{"compound": "TiN(111):F (one F in each N site of the next layer to grow)", "system": "reaction F* + MoO2Cl2 → MoO2FCl2* (bound by one of its O in the place of that F), 0.93 nm² surface unit cell", "method": "r2SCAN+rVV10", "remark": "the saddle may be that of another motion", "d_TS(Mo–F) of the bond formed in the reaction [Å]": 2.09, "d_TS(O–Ti) of the bond formed in the reaction [Å]": 1.99, "F-Ti interatomic distance at the TS geometry (min. of 3 bonds broken in the reaction) [Å]": 2.01, "longest fluorine–titanium distance in the transition state among the 3 such bonds broken in the reaction [Å]": 3.16, "lower bound on ν_imag of the transition state [1/cm]": 60, "zero-point energy correction to the transition-state energy relative to the separated reactants [eV]": 0.02}
{"compound": "bare Cu(111)", "system": "reaction [C6H6N]* + Ir(MeCp)(chd) → MeCp* + [C6H6N]Ir(chd) (Ir(MeCp)(chd) = (1,3-cyclohexadiene)(methylcyclopentadienyl)iridium) at a full inhibitor layer of aniline (bound by aniline → C6H6N* + ½ H2; 5.4 per nm²), 1.48 nm² cell, gas at 10 Pa", "method": "transition-state theory on r2SCAN+rVV10", "remark": "not checked against measurements; a surface atom is drawn up, over an unknown barrier; an inhibitor lifts off the surface, over an unknown barrier; from a constrained structure, not a true saddle; with estimated vibrations", "log₁₀ of the Arrhenius prefactor for the surface reaction starting from the adsorbed state, in s⁻¹, at 250 °C": 13.8, "decadic logarithm of the rate coefficient in s⁻¹ for reaction out of the adsorbed state at 250 °C": -22.4}
{"compound": "(2×2) oxygen-covered Ru(0001) surface (¼ ML in threefold hcp sites)", "system": "reaction HfCl4 → HfCl3* + Cl* at a full inhibitor layer of (dimethylamino)trimethylsilane (bound by SiMe3(NMe2) → SiC3H9* + C2H6N*; 1.1 per nm²), less one molecule per cell,, 1.76 nm² surface unit cell", "method": "r2SCAN+rVV10", "d(Hf–Cl) of the reacting pair at the TS [Å]": 3.77, "d(Hf–O) of the reacting pair at the TS [Å]": 2.02, "d(Cl–Ru) of the reacting pair at the TS [Å]": 3.43}
{"compound": "amorphous HfO2 with 6.7 F per nm²", "system": "reaction [C4H9S]* + MoCl5 → Cl* + [C4H9S]MoCl4 at a full inhibitor layer of butanethiol (bound by BuSH + F* → C4H9S* + HF; 4.2 per nm²), less one molecule per cell,, 1.19 nm² cell", "method": "rev-vdW-DF2//r2SCAN+rVV10", "remark": "not checked against measurements; from a constrained structure, not a true saddle; one patch of a glass that a learned potential made; the slab has a lower form; the top may be a constrained point on the way into the layer", "E_TS relative to the separated reactants [eV]": -0.43}
{"compound": "clean tungsten (110) surface", "system": "(cyclopentadienyl)tris(dimethylamido)hafnium adsorbed on a full inhibitor layer of benzenethiol (bound by PhSH → C6H5S* + ½ H2; 2.0 per nm²), less one molecule per cell,, 1.48 nm² surface unit cell", "method": "rev-vdW-DF2//r2SCAN+rVV10", "remark": "not checked against measurements", "E_ads of the molecule (negative = bound) [eV]": -2.00}
{"compound": "non-crystalline SiO2 with 4.1 surface OH groups per square nanometer", "system": "reaction [C4H9O3P]H* + Hf(MeCp)2Me(OMe) → [C4H9O3P]Hf(MeCp)2(OMe)* + CH4 (Hf(MeCp)2Me(OMe) = methoxo(methyl)bis(methylcyclopentadienyl)hafnium) at a full inhibitor layer of butylphosphonic acid (bound by BuPO3H2 + OH* → PC4H10O3* + H2O; 3.4 per nm²), 1.45 nm² supercell, gas pressure 10 Pa", "method": "transition-state theory on optB88-vdW//r2SCAN+rVV10", "remark": "not checked against measurements; from a constrained structure, not a true saddle; one patch of a glass that a learned potential made; the slab has a lower form; the top may be a constrained point on the way into the layer; with estimated vibrations", "decadic logarithm of the rate coefficient in s⁻¹ for reaction out of the adsorbed state at 250 °C": -2.1, "log10 of the reactive sticking coefficient at 250 °C": -9.9}